Calculated properties

Q: What does r2SCAN give for orthorhombic IrScZn (Cmcm)?
A: The cell volume per atom is 16.7 Å³ per atom.

Q: What does r2SCAN+rVV10 give for orthorhombic ordered CdSe$_{0.25}$S$_{0.75}$ (Pmn2$_{1}$)?
A: The crystal density is 5.02 g cm⁻³, the energy relative to competing phases is 2 meV atom⁻¹ and the cohesion energy is 2.93 eV per atom.

Task: estimate the HSE06+D3 result for triclinic Cd$_{2}$Ge$_{4}$MgN$_{8}$Zn (P1).
Answer: cell volume per atom 12.0 Å³ per atom

Task: estimate the r2SCAN result for Zn2Ga7As9 (Imm2).
Answer: cell volume per atom 22.6 Å³ per atom